First-principles data

Compound; Case; Functional; Remark; ⟨ΔE_B⟩ of O 1s (initial state, zero at the mean line inside the amorphous InGaZnO4) [eV]; min ΔE_B(O 1s, initial state) relative to the amorphous InGaZnO4 interior mean [eV]; Maximum initial-state O 1s binding energy minus the corresponding average inside the amorphous InGaZnO4 [eV]
amorphous SiO2 on amorphous InGaZnO4; model's 6 O atoms bonded to two In, one Ga and one Zn in the amorphous InGaZnO4 in a stack; PBEsol on HSE06 geometries; "atoms' shifts narrowly missed their lab check; one small model of the interface"; -0.20; -0.44; 0.02